First-principles data

Formula, System, Functional, Remark, sum of IAO charges on the outer-shell water molecules [e]
aqueous [Cr(C2H3O2)2(H2O)4]⁺, "octahedral, quartet, ligand bound by 2 carboxyl O; ligand, in any protonation state: acetate", ωB97M-V/SMD//B3LYP-D4 with 12 explicit outer waters, -, 0.34
[AsO(C₂O₄)(OH)]²⁻ anion in water, "trigonal pyramidal, singlet, ligand bound by 1 carboxyl O; ligand, in any protonation state: oxalate", ωB97M-V/SMD//B3LYP-D4 with 12 explicit outer waters, -, -0.60
[Cu(C₆H₄O₂)₂]³⁻ in aqueous solution, "roughly seesaw, singlet, ligand bound by 4 phenolic O; ligand, in any protonation state: catecholate", ωB97M-V/SMD//B3LYP-D4 with 12 explicit outer waters, -, -0.86
aqueous [Cr(C6H4O2)(OH)(H2O)3], "octahedral, quartet, ligand bound by 2 phenolic O; ligand, in any protonation state: catecholate", ωB97M-V/SMD//B3LYP-D4 with 12 explicit outer waters, -, 0.02
aqueous [Cu(C₇H₆N₂)(H₂O)₅]²⁺ ion, "octahedral, doublet, ligand bound by 1 ring N, protonated at ring N; ligand, in any protonation state: benzimidazole", ωB97M-V/SMD//B3LYP-D4 with 12 explicit outer waters, -, 0.48
aqueous [Si(C9H6NO)(OH)4]⁻, "trigonal bipyramidal, singlet, ligand bound by 1 phenolic O; ligand, in any protonation state: 8-hydroxyquinolinate", ωB97M-V/SMD//B3LYP-D4 with 12 explicit outer waters, -, -0.35
[Ru(C₂H₃O₂)(OH)₃(H₂O)₂] in aqueous solution, "octahedral, triplet, ligand bound by 1 carboxyl O; ligand, in any protonation state: acetate", ωB97M-V/SMD//B3LYP-D4 with 12 explicit outer waters, -, -0.01
aqueous [GeOF(OH)]²⁻, "trigonal pyramidal, singlet", ωB97M-V/SMD//B3LYP-D4 with 12 explicit outer waters, -, -0.74
aqueous [Ru(C2H7NO)(OH)(H2O)4]⁺, "octahedral, singlet, ligand bound by 1 amine N, protonated at alcohol O; ligand, in any protonation state: ethanolamine", ωB97M-V/SMD//B3LYP-D4 with 12 explicit outer waters, -, 0.13
[ReO₃(C₄H₅O₆)(H₂O)] in aqueous solution, "octahedral, singlet, ligand bound by 1 alcohol O and 1 carboxyl O, protonated at alcohol O and carboxyl O ×2; ligand, in any protonation state: L-tartrate", ωB97M-V/SMD//B3LYP-D4 with 12 explicit outer waters, -, 0.28
Pd(HSO₄)(H₂O)₃⁺ (aq), "square planar, singlet, ligand bound by 1 sulfuryl O, protonated at sulfuryl O; ligand, in any protonation state: sulfate", ωB97M-V/SMD//B3LYP-D4 with 12 explicit outer waters, a species often fell apart among outer waters, 0.54
[CuI₂(H₂O)₃] in aqueous solution, "square pyramid, multiplicity 2", ωB97M-V/SMD//B3LYP-D4 with 12 explicit outer waters, -, 0.27
[Zr(HPO₄)₂(OH)(H₂O)₂]− in water, "pentagonal bipyramidal, singlet, ligand bound by 4 phosphoryl O, protonated at phosphoryl O ×2; ligand, in any protonation state: phosphate", ωB97M-V/SMD//B3LYP-D4 with 12 explicit outer waters, -, -0.02
[As(C₂H₃O₂)₂(OH)(H₂O)] in aqueous solution, "seesaw, singlet, ligand bound by 2 carboxyl O; ligand, in any protonation state: acetate", ωB97M-V/SMD//B3LYP-D4 with 12 explicit outer waters, -, -0.09
[VO(C₂O₄)(H₂O)₃] in aqueous solution, "octahedral, doublet, ligand bound by 2 carboxyl O; ligand, in any protonation state: oxalate", ωB97M-V/SMD//B3LYP-D4 with 12 explicit outer waters, -, 0.24
aqueous [VF2(OH)(H2O)3], "octahedral, triplet", ωB97M-V/SMD//B3LYP-D4 with 12 explicit outer waters, -, 0.03
aqueous [Ca(C6H5O7)(OH)(H2O)3]²⁻, "capped trigonal prismatic, singlet, ligand bound by 1 alcohol OH and 2 carboxyl O, protonated at coordinated alcohol O; ligand, in any protonation state: citrate", ωB97M-V/SMD//B3LYP-D4 with 12 explicit outer waters, -, -0.53